Computed values

rhombohedral perovskite LaAlO3, nitrogen-strontium pair (N(O)–Sr(La)) by r2SCAN → binding energy of the complex (> 0 is attractive) for N(O)^{+4} + Sr(La)^{-1} ⇌ (N(O)–Sr(La))^{+3} 0.37 eV, binding energy of the complex (> 0 is attractive) for N(O)^{+3} + Sr(La)^{-1} ⇌ (N(O)–Sr(La))^{+2} 0.50 eV, binding energy of the complex (> 0 is attractive) for N(O)^{0} + Sr(La)^{-1} ⇌ (N(O)–Sr(La))^{-1} 0.01 eV, binding energy of the complex (> 0 is attractive) for N(O)^{-1} + Sr(La)^{-1} ⇌ (N(O)–Sr(La))^{-2} -0.21 eV
Sr2V3O8 (space group C2/m), (31-1) surface, ending in O over O and V by r²SCAN+U → atom-projected moment m of the V atoms closest to the surface 0.72 Bohr magnetons
WMo3Se8 (space group P-6m2) by r²SCAN+rVV10 → enthalpy of formation -0.72 eV per atom
C9H5CrNO4 (space group P21/c), missing hydrogen atom (v(H)), at (0.47, 0.16, 0.99) on a 4e lattice site by r²SCAN+rVV10 with HSE06 band edges → (+1/0) level relative to the valence band maximum 0.68 eV, (+1/0) level's depth below the conduction band minimum 2.01 eV, (0/-1) level relative to the valence band maximum 2.63 eV, (0/-1) level's depth below the conduction band minimum 0.06 eV
ZnTe (space group F-43m), Zn on Te's site by r²SCAN+rVV10 with HSE06 band edges → (+2/+1) level relative to the valence band maximum 0.57 eV, (+2/+1) level's depth below the conduction band minimum 1.75 eV, (+1/0) level relative to the valence band maximum 0.90 eV, (+1/0) level's depth below the conduction band minimum 1.42 eV, (0/-1) level relative to the valence band maximum 1.28 eV, (0/-1) level's depth below the conduction band minimum 1.04 eV
monoclinic ZrO2 (space group P21/c), Cl on O's site next to a vacancy of Zr by r2SCAN (remark: Cl_O–v_Zr can rearrange into a lower defect; v_Zr can rearrange into a lower defect) → binding energy of the complex (> 0 is attractive) for Cl(O)^{+1} + v(Zr)^{-4} ⇌ (Cl(O)–v(Zr))^{-3} 3.15 eV
CdS0.5Te0.5 (space group P63mc), random alloy by r²SCAN+rVV10 → enthalpy of formation -0.62 eV per atom
BaMg(CO3)2 (space group R-3c), aluminum atom occupying a magnesium lattice site (Al(Mg)) by r²SCAN with HSE06 band edges (remark: further charges may be stable) → number of unpaired electrons per defect of charge +1 0.00, number of unpaired electrons per defect of charge 0 1
cubic Y2O3 (space group Ia-3), calcium-vacancy pair (Ca(Y)–v(Y)) by HSE06 (remark: Ca_Y–v_Y(-4) may not be converged) → binding energy of the complex (> 0 is attractive) for Ca(Y)^{-1} + v(Y)^{-3} ⇌ (Ca(Y)–v(Y))^{-4} -0.94 eV
4H-SiC (space group P63mc), Cl on C's site next to Sc on Si's site by HSE06 → (+2/+1) level relative to the valence band maximum 2.21 eV, (+2/+1) level's depth below the conduction band minimum 0.93 eV, (+1/0) level relative to the valence band maximum 2.65 eV, (+1/0) level's depth below the conduction band minimum 0.49 eV, (0/-1) level relative to the valence band maximum 2.95 eV, (0/-1) level's depth below the conduction band minimum 0.19 eV
SiSe2 (space group P21/c) by r²SCAN+rVV10 → bulk interlayer spacing 5.99 Å, minimum interlayer atom–atom distance 3.58 Å
Ge0.933Ru0.067Te (space group R3m), randomly mixed alloy by r²SCAN+rVV10 → average germanium–tellurium nearest-neighbour (NN) separation 3.01 Å, average ruthenium–tellurium nearest-neighbour (NN) separation 2.75 Å
BiB2O4F (space group P32), interstitial F by r²SCAN with HSE06 band edges → ZPL (e⁻ capture at q = 0) 4.71 eV, lattice reorganization energy λ (e⁻ capture, initial q = 0) 2.31 eV, average phonon energy ⟨ħω⟩ for electron trapping at a defect of charge 0 76 meV, configuration-coordinate crossing-point barrier for electron capture by the 0 charge state 0.62 eV, vertical emission energy for radiative electron capture by the 0 state 2.40 eV, emission linewidth at 300 K for electron capture by the 0 charge state 1.04 eV
LiSrP(10-11) slab (space group P63/mmc), terminated by half a plane of Sr over Li, from the bulk band edges by HSE06 → IP 2.62 eV
CdBeTe2(010) slab (space group Pmc21), terminated by Te over Be by r²SCAN+rVV10 → γ_surf 0.41 J/m^2
FePd2Se6 (space group C2/m) by r²SCAN+rVV10 → area-normalized exfoliation energy 21.8 meV/Å², exfoliation energy E_exf 83 meV atom⁻¹, exfoliation energy from a more stable stacking 27.6 meV/Å², monolayer ionization potential 5.52 eV